DFT results

Crystal & Case & Method & Remark & Result \\
\hline
Ru(0001) surface with a 1/4 ML p(2×2) oxygen adlayer in hcp hollow sites & B atom (bonded to 3 C, and to O of the surface) of intact adsorbed BMe3, coverage 0.99 per nm² & PBEsol ΔSCF on r²SCAN+rVV10 geometries & its lab check passed, but had no case like this & BE(B 1s) relative to the Fermi edge with single-line experimental calibration 188.36 eV \\
pristine Cu(111) & B atom (bonded to 3 Cl, and to 3 Cu of the surface) of intact adsorbed BCl3, coverage 1.14 per nm² & RPBE ΔSCF on r²SCAN+rVV10 geometries & its lab check passed, but had no case like this & BE(B 1s) relative to the Fermi edge with single-line experimental calibration 191.74 eV \\
bare Ir(111) & B atom (in BCl2; bonded to 2 Cl, and to Ir of the surface) of reacted BCl3 (split into BCl2 (on Ir) and Cl (on Ir)), coverage 0.98 per nm² & r²SCAN ΔSCF on r²SCAN+rVV10 geometries & its lab check passed, but had no case like this; other products may be lower & BE(B 1s) relative to the Fermi edge with single-line experimental calibration 190.48 eV \\
bare RuAl(110) surface & B atom (in B2H4; bonded to 2 H and B, and to 2 Ru of the surface) of reacted B2H6 (split into B2H4 (on Ru) and 2 × H (on Ru)), coverage 1.00 per nm² & RPBE ΔSCF on r²SCAN+rVV10 geometries & its lab check passed, but had no case like this; other products may be lower & BE(B 1s) relative to the Fermi edge with single-line experimental calibration 189.68 eV \\
a-Al2O3 (7.2 OH/nm²) & B atom (in B2H6; bonded to 4 H) of reacted B2H6 (rearranged), coverage 0.90 per nm² & HSE06 ΔSCF on r²SCAN+rVV10 geometries & its lab check passed, but had no case like this; one small patch, and a learned potential made the glass; the surface is metastable, as it has a lower form; other products may be lower & BE(B 1s) relative to E_vac of the surface prior to adsorption (single-line experimental calibration) 193.44 eV \\
low-cristobalite SiO2 (101) facet terminated by single silanols at 4.9/nm² & B atom (in BClHO; bonded to O and Cl, and to O of the surface) of the adsorbed product of the step O-BCl2* + H2O → O-BCl(OH)* + HCl (earlier: BCl3 binds at O-H and loses Cl as HCl), coverage 0.61 per nm² & r²SCAN ΔSCF on r²SCAN+rVV10 geometries & its lab check passed, but had no case like this; the product may have lower forms & BE(B 1s) relative to E_vac of the surface prior to adsorption (single-line experimental calibration) 199.06 eV \\
pristine Rh(111) & B atom (bonded to 3 H, and to 3 Rh of the surface) of intact adsorbed BH3, coverage 1.01 per nm² & r²SCAN ΔSCF on r²SCAN+rVV10 geometries & its lab check passed, but had no case like this & BE(B 1s) relative to the Fermi edge with single-line experimental calibration 188.83 eV \\
β-Si3N4(0001) termination carrying 6.0 NH2 + 6.0 NH per nm² & B atom (bonded to 3 F, and to N of the surface) of intact adsorbed BF3, coverage 0.67 per nm² & PBEsol ΔSCF on r²SCAN+rVV10 geometries & its lab check passed, but had no case like this & BE(B 1s) relative to E_vac of the surface prior to adsorption (single-line experimental calibration) 197.55 eV \\
monoclinic HfO2(-111) hydroxylated to 2.3 bridged and 2.3 terminal OH groups/nm² & B atom (in B2H6; bonded to 4 H) of reacted B2H6 (rearranged), coverage 0.76 per nm² & HSE06 ΔSCF on r²SCAN+rVV10 geometries & its lab check passed, but had no case like this; other products may be lower & BE(B 1s) relative to E_vac of the surface prior to adsorption (single-line experimental calibration) 193.72 eV \\
bare (010) surface of NiSi (space group Pnma, b < a and b < c) & B atom (in B2H5; bonded to 3 H and B, and to Si and Ni of the surface) of reacted B2H6 (split into B2H5 (on Ni and Si) and H (on Si)), coverage 0.89 per nm² & RPBE ΔSCF on r²SCAN+rVV10 geometries & its lab check passed, but had no case like this; the thin slab distorts; the surface is metastable, as it has a lower form; other products may be lower & BE(B 1s) relative to the Fermi edge with single-line experimental calibration 190.12 eV \\